α-cristobalite SiO2(101) with 4.9 single silanols per nm², band of the symmetric Si-C stretch of CH3 bonded to Si (mixed with the symmetric Si-O stretch of O bonded to two Si; one mode per cell) at the reacting site before the step O-SiMe3* + ZnEt2 → O-ZnEt* + SiMe3Et (earlier: SiMe3(NMe2) binds at O-H and loses NMe2 as HNMe2), 1.6 nm² cell
functional: PBEsol
remark: such values missed their lab check in r2SCAN+rVV10; less sure, as it couples to atoms that were held
harmonic frequency: 586 cm^-1